Within r2SCAN+rVV10, CdI [R3m, rhombohedral] is found to have a B0 of 16 GPa.
Within r2SCAN+rVV10, B2 HfCo is found to have a B0 of 156 GPa.